| crystal | space group | case | theory | remark | result |
|---|---|---|---|---|---|
| K$_{5}$CuBi$_{2}$ | R-3m | - | DFT-r2SCAN | - | electron effective mass 0.16 mₑ |
| BaSr$_{2}$RhO$_{5}$ | Immm | (010)-oriented surface, 8.9-Å-thick slab | DFT-HSE06 | doubtful: it includes the strain energy of another functional's geometry | E$_{surf}$ 1.32 J/m² |